abstraction (PhEt)Ru(C4H6) + NH2 → Ru(cyclo[C(CHCH3)CHCHCHCHCH])(CH2CHCHCH2) + NH3 in the gas phase, PhEt: ethylbenzene / ωB97M-V//ωB97X-D3(BJ) / Eckart tunneling correction factor for the highest transition state at 100 °C 6.4 / Eckart tunneling correction factor for the highest transition state at 200 °C 3.3 / Eckart tunneling correction factor for the highest transition state at 300 °C 2.3 / Eckart tunneling correction factor for the highest transition state at 400 °C 1.8
gas-phase reaction between SiBr4 and GeH2 yielding the insertion product GeH2BrSiBr3 / ωB97M-V//ωB97X-D3(BJ) / Eckart tunneling correction factor for the highest transition state at 100 °C 1 / Eckart tunneling correction factor for the highest transition state at 200 °C 1 / Eckart tunneling correction factor for the highest transition state at 300 °C 1 / Eckart tunneling correction factor for the highest transition state at 400 °C 1